La<sub>2</sub>ZnTiO<sub>6</sub> in P2<sub>1</sub>/c was studied in r2SCAN+rVV10, where its bulk modulus equals 171 GPa.